c-boron nitride, Fe-for-B substitution, q = 0, S = 5/2, approximately Td symmetry by DD-PBE0 on HSE06 geometries -> spin population summed over all B atoms 0.17 electrons, spin population summed over all Fe atoms 3.91 electrons, spin population summed over all N atoms 0.92 electrons
gaseous RuMe2, name: dimethylruthenium by binary-encounter-Bethe (BEB) theory on G0W0 levels//ωB97X-D3(BJ) (remark: not checked against measurements) -> σ_max (total electron-impact ionization) 14.9 Å², electron energy E_max at peak ionization cross section 68 eV
added Al atom in a-HfAl2O5, q = +3, cell-to-cell mean by HSE06 on r²SCAN geometries (remark: not checked against measurements; a learned potential made the glass; a saddle is unconfirmed; may be too low, as a lower state was found; a lower path may be missing; the glass settles at the lowest site, which raises the barrier) -> Em (10 Å, from lowest-energy site) 3.77 eV
GaSb (F-43m) at a substitutional C doping level of 5.5×10²⁰ cm⁻³ (Ga-site dopant fraction x = 3.12%), periodic dopant array, charge state q = 0, cell fixed to the undoped r2SCAN+rVV10 lattice, no SOC by LAK on r²SCAN geometries (remark: not checked against measurements; one dopant per cell can't show mixed charge states) -> number of delocalized host-band carriers per dopant atom 0.00
indium gallium zinc oxide (R3m), Mg interstitial defect, ordered model, q = +2, n_def = 1×10²⁰ cm⁻³, without phonon-carrier scattering by HSE06 (partly with r²SCAN force constants) + T-matrix and Boltzmann transport (remark: the same calculation in r2SCAN missed its lab check on dopants that give free carriers; the defect's scattering is probably a little low; the real, disordered material conducts heat much less well) -> κL ∥ c at room temperature 15.0 W/mK
one Ag adatom on pseudomorphic 2 ML Ag/Ru(0001) by r²SCAN+rVV10 (remark: this method missed its lab check on metal adatoms; the adatom is metastable, as it's lower once it enters or rearranges the surface; the added element's arrangement is assumed) -> E_ads (vs. isolated atom, negative = bound) -2.427 eV
monoclinic hafnium oxide (P21/c), defect pair of a Sn-for-Hf substitution and an Y-for-Hf substitution, global-minimum configuration found for each charge state by HSE06 hybrid DFT (remark: not checked against measurements) -> relaxation volume in charge state +1 with the Fermi level at the valence band maximum 10.1 Å^3, relaxation volume for q = +1, EF at the CBM 10.1 Å^3
interstitial H near the h-BN/monolayer WSe2 interface, 3.3 Å into the h-BN from interface 2, bonded to 1 N at charge +1, bonded to 2 B at charge -1 by TASK (remark: one site in one model; one charge is only metastable; includes a wider rearrangement of the stack; not converged with the cell's size; the same calculation in HSE06 missed its lab check) -> CTL (+1/0) referenced to the VBM of single-layer WSe2 2.19 eV
α-quartz SiO2 (P3221), As on Si's site next to Ga on Si's site, charge +1, spin 1/2, about C1 symmetry, nucleus: Ga with 4 O at 1.75 to 1.94 Å, part of the defect, 1.94 Å from the atom with the most spin by HSE06 hybrid DFT (remark: HSE06, which gave the structure, may spread the hole too far; the isotropic part lacks core polarization) -> A_iso(⁶⁹Ga) -60.8 MHz, ⁶⁹Ga anisotropic hyperfine parameter b (A∥ = a + 2b) -1.16 MHz
amorphous oxide with a metal composition of In:Ga:Zn = 3:2:1, In atom (bonded to 6 O at 2.13 to 2.40 Å), defect-free, melt-quenched sample 7 by LAK on r²SCAN geometries (remark: such values missed their lab check, which had only other elements; a learned potential made the glass) -> C_Q(¹¹⁵In) 118 MHz
amorphous Ga2O3, Ga atom (bonded to 4 O; 2.38 Å from the defect) at an O vacancy with one H 2.4 Å away (charge -1; as H on metal; the missing O was bonded to 4 Ga; the metals nearest to the vacant site are Ga at 1.2 Å, Ga at 1.5 Å, Ga at 3.2 Å, Ga at 3.4 Å and Ga at 3.4 Å) by r2SCAN meta-GGA (remark: not checked against measurements; a learned potential made the glass; metals trap two of the electrons; without the cell's charged background, about 0.2 eV higher per unit of positive charge; with the core hole its sign may differ) -> initial-state gallium 1s core-electron binding energy minus its mean value in the film without defects -0.01 eV, initial-state Ga 1s core-level shift (CLS) from the same atom's binding energy in the pristine structure -0.04 eV
hydrogen-terminated silicon (110) with one Si-H bond per top-layer atom, etch step (*Si)(*SiH)Si(OH)2 + H2O(g) + NH3(g) → (*Si)Si(OH)3 + *SiH2 + NH3(g) (H2O breaking the Si-Si chain bond, with NH3 as the proton's relay; once the site has reacted with 1 H2O), A_cell = 1.25 nm² by HSE06-D3(BJ)//r²SCAN+rVV10 (remark: r2SCAN+rVV10 missed its lab check on barriers; a higher saddle may lie on the way; other bonds change too; the saddle covers only a later part of the step) -> barrier height referenced to an intermediate 1.55 eV, transition state energy ETS referenced to the free reactants 0.47 eV
Sc interstitial in carbon-doped oxide (SiCOH) with CH3:Si = 2:3, charge 0 e, most stable site in each amorphous cell, cell-averaged by DD-PBE0 on r²SCAN geometries (remark: not checked against measurements; the glass is a bond-switching model) -> solution energy referenced to the isolated Sc atom -2.17 eV
Mo (Im-3m), ordered alloy with V on 1 of 16 Mo sites, neutral Mo15V cell of symmetry Pm-3m, in tension along [100], other stresses relaxed by r2SCAN meta-GGA -> energy relative to the unstrained structure at 1% tensile strain 1.9 meV atom⁻¹, energy relative to the unstrained structure at 2.5% tensile strain 11.7 meV atom⁻¹, energy relative to the unstrained structure at 5% tensile strain 44.1 meV atom⁻¹, energy relative to the unstrained structure at 7.5% tensile strain 94.0 meV atom⁻¹, energy relative to the unstrained structure at 10% tensile strain 156.7 meV atom⁻¹, energy relative to the unstrained structure at 12.5% tensile strain 226.0 meV atom⁻¹
initially clean Ir(100) after adsorption of 10.2 S atoms per nm², 1.18 nm² slab cell by r²SCAN+rVV10 (remark: this method missed its lab check on level shifts) -> surface work function 5.25 eV, Δφ vs. the unmodified surface -0.48 eV
reaction of the F⁻ ion with Si(SiH3)3-H (a cluster model of Si) in water that breaks the Si-H bond, extra explicit waters: 2, etchant: 1 M, mechanism: associative by ωB97M-V/SMD//B3LYP-D4 (remark: this method missed its lab check) -> electronic part (gas phase) of the Gibbs activation barrier at 25 °C 24.4 kJ/mol, continuum solvation contribution to ΔG‡ at 25 °C 39.2 kJ/mol, contribution of the zero-point energy change to the free energy of activation at 25 °C -12.6 kJ/mol, ΔH_therm contribution to ΔG‡(25 °C) 1.6 kJ/mol, entropy term (-TΔS) of the free energy barrier at 25 °C 47.3 kJ/mol
the gas-phase protolysis MoOCl3 + (CH3)2NNH2 → MoO(CH3N(CH3)NH)Cl2 + HCl by PW6B95-D3(BJ)//ωB97X-D3(BJ) (remark: the same calculation in ωB97M-V missed its lab check on activation energies) -> activation enthalpy at 298 K relative to the separated reactants on the doublet surface -22.4 kJ/mol
AlN (P63mc), As on N's site at the threading edge (a-type) dislocation, Burgers vector 1/3⟨11-20⟩, line along [0001], glide plane (1-100), core structure: 4 ring, one defect per 10.0 Å of line by r2SCAN meta-GGA (remark: not checked against measurements) -> core-site defect level (+2/0) above bulk Ev 1.36 eV, core-site defect level (0/-1) above bulk Ev 3.04 eV, (+2/+1) transition level above the bulk valence band maximum for the defect in bulk material 0.06 eV, (+1/0) transition level above the bulk valence band maximum for the defect in bulk material 0.73 eV
slab model of the orthorhombic Pbcn Hf0.5Zr0.5O2 (111) surface (free-standing, 5 cation layers), indexing basis (a, b, c) = (4.9, 5.7, 5.2) Å, interleaved Hf and Zr planes, ε∥ = -1.5% (biaxial), both faces bare by r²SCAN on r²SCAN+rVV10 geometries (remark: not checked against measurements) -> relative energy of the identically strained bulk counterpart (unstrained monoclinic P21/c bulk taken as zero) 128.4 meV per cation
reaction Ru(acac)* → Ru(CH3C(O)CHC(CH2)O)* + H* on Al/Ru-terminated RuAl(110), acac: acetylacetonate by r²SCAN+rVV10//rev-vdW-DF2 (remark: this method puts whole depositions too far uphill; the slab's lower magnetic state isn't used) -> reaction energy for separately adsorbed reactants and products -0.69 eV
amorphous In-Zn oxide (In:Zn = 1:3), Zn atom (bonded to 4 O; 2.98 Å from the defect) at an O vacancy (charge 0; the missing O was bonded to 2 In and 2 Zn; nearest metals In at 1.5 Å, In at 2.0 Å, Zn at 2.5 Å, Zn at 2.9 Å and Zn at 3.0 Å) by r2SCAN meta-GGA (remark: such values missed their lab check; a learned potential made the glass; includes a lasting rearrangement of the glass) -> C_Q (e²qQ/h) of ⁶⁷Zn 24.5 MHz, quadrupolar asymmetry parameter ηQ 0.89
heavily C-doped InN (P6₃mc) at a doping level of 8.9×10²⁰ cm⁻³ (2.78% of In replaced), periodic array of neutral dopants, undoped r2SCAN lattice, site symmetry m, no SOC by HSE06 on r²SCAN geometries (remark: this method missed its lab check) -> calculated ΔEg on doping (host-like band edges) -0.059 eV
amorphous oxide with a metal composition of In:Ga:Zn = 1:1:2, O atom (bonded to 1 Ga and 2 Zn; 3.68 Å from the defect) at an O vacancy with one H 3.1 Å away (charge -1; as H on metal; the missing O was bonded to 2 Ga and 1 Zn; the metals nearest to the vacant site are In at 1.8 Å, Zn at 2.1 Å, Ga at 2.7 Å, In at 3.0 Å and Ga at 3.1 Å) by LAK on r²SCAN geometries (remark: such values missed their lab check; a learned potential made the glass; it may ionize in a larger cell; metals trap two of the electrons, and in HSE06 such forms are almost never as stable as charge +1) -> ¹⁷O quadrupole coupling constant (C_Q) 5.51 MHz
transition state of the gas-phase reaction Mo(N(CH3)2)4 + cyclo[NHSiH2NHSiH2] → Mo(NHSiH2NHSiH2N(CH3)2)(N(CH3)2)3, singlet path, step 1 of 2; second reactant: a molecular model of a silazane ring of two Si; surface modeled: silicon nitride by ωB97X-D3(BJ) -> d(Mo–N) for the bond broken by the reaction 2.05 Å, Mayer bond order of the Mo–N bond broken in the reaction 0.62, d(Si–N) for the bond broken by the reaction 1.75 Å, Mayer bond order of the Si–N bond broken in the reaction 0.98, d(Mo–N) for the bond formed by the reaction 3.39 Å, Mayer bond order of the Mo–N bond formed in the reaction 0.05
reaction RhCl(CO)* → RhCl* + CO* on Si-terminated MnP-type RhSi(011) (axes b < a < c) precovered with 3.8 Cl per nm², slab cell with a surface area of 1.58 nm² by optB88-vdW//rev-vdW-DF2 (remark: the same calculation in rev-vdW-DF2 missed its lab check on clean surfaces' barriers; the barrier may be too high, as the path starts above the reactants' lowest state; the saddle has no imaginary mode on a rigid slab; the clean surface was searched harder than the layer) -> ΔEa,app (covered − clean), with gas-phase reference states 0.20 eV
amorphous oxide with a metal composition of In:Ga:Zn = 1:3:6, O atom (neighbours Zn at 1.92 Å (which has 4 O), Zn at 2.00 Å (5 O), In at 2.02 Å (4 O); 2.41 Å from the defect) at an O vacancy with one H 2.9 Å away (charge -1; as H on metal; the missing O was bonded to 1 Ga and 2 Zn; the metals nearest to the vacant site are Ga at 1.5 Å, Zn at 1.7 Å, Zn at 1.8 Å, Zn at 2.7 Å and Ga at 3.3 Å) by HSE06 ΔSCF on r²SCAN geometries (remark: not checked against measurements; a learned potential made the glass; metals trap two of the electrons, and in HSE06 such forms are almost never as stable as charge +1; without the cell's charged background, about 0.2 eV higher per unit of positive charge) -> O 1s BE shift vs. mean O BE of the defect-free film -0.68 eV
amorphous oxide with a metal composition of In:Ga:Zn = 5:1:6, O atom (bonded to 4 In; 2.92 Å from the defect) at an O vacancy (charge 0; the missing O was bonded to 3 In; nearest metals In at 1.5 Å, In at 2.2 Å, In at 2.6 Å, In at 3.5 Å and Zn at 3.5 Å) by HSE06 on r²SCAN geometries (remark: such values missed their lab check; a learned potential made the glass; includes a lasting rearrangement of the glass) -> ¹⁷O quadrupole coupling constant (C_Q) 3.19 MHz
aqueous etch step in which water breaks the Si-O bond of the Ga-silicate cluster Si(OH)3-OGa(OH)2(H2O) with the aid of H3PO4, extra explicit waters: 3, etchant: 1 M, mechanism: associative by r²SCAN-D4/SMD//B3LYP-D4 (remark: this method missed its lab check; the change with temperature is unreliable; B3LYP-D4 and ωB97M-V disagree, so the saddle may be misplaced; the metal has fewer neighbors than in many solids, so may react far more easily than its film; the metal may hold too few waters; forms with a further bridge, which can be much lower, were left out) -> base-10 logarithm of the per-bond Eyring rate in s⁻¹ at 80 °C and an etchant concentration of 1 mol L⁻¹ 3.4, base-10 logarithm of the per-bond Eyring rate in s⁻¹ at 160 °C and an etchant concentration of 1 mol L⁻¹ 5.0
the reaction RuCl4* → RuCl3* + Cl* on Ru/Si-terminated CsCl-type RuSi(110) precovered with 7.2 CH3 per nm², 0.97 nm² cell by r²SCAN+rVV10//rev-vdW-DF2 (remark: the same calculation in rev-vdW-DF2 missed its lab check on clean surfaces' barriers; the surface itself rearranges; the layer rearranges into a higher form than its reference, and a lower one may exist; the saddle has no imaginary mode on a rigid slab; may be bound too weakly, as this method favours another spin) -> forward barrier Ea,fwd, referenced to the adsorbed reactant 0.89 eV
clean anatase TiO2(101), reaction Zr(NMe2)4 → Zr(NMe2)3* + NMe2* (dissociative adsorption), A_cell = 1.16 nm² by r²SCAN+rVV10 -> highest occupied level of the slab relative to the vacuum level before the reaction -7.85 eV, lowest unoccupied energy level of the starting slab with respect to vacuum -4.97 eV, Δμz (outward), adsorbed-product state minus pre-step surface 0.77 e Å
Al3Ru2 (I4/mmm), V_Al–B complex, lowest-energy Al site, B coordinated by 4 Ru and 1 Al, vacancy formation energy included, B from B2H6 releasing H2, Al referenced to the pure element by r2SCAN meta-GGA (remark: not checked against measurements) -> E_sol (no ZPE) 1.49 eV, zero-point-corrected energy of solution ΔE_sol 1.14 eV
β-Si3N4(0001) with 6.0 NH2 and 6.0 NH per nm², etch step (*N)2TiF2 + HF(g) + H2O(g) → (*N)TiF3 + *NH + H2O(g) (HF breaking the Ti-N back bond, with H2O as the proton's relay; once the site has reacted with 1 HF; Ti in place of the reacting Si atom; the site also has a dative bond to *NH2), 1.50 nm² cell by rev-vdW-DF2//r²SCAN+rVV10 (remark: not checked against measurements) -> ΔE_rxn (separated reactants → separated products) -0.77 eV, reaction energy from the separated reactants to the adsorbed products, before desorption -1.25 eV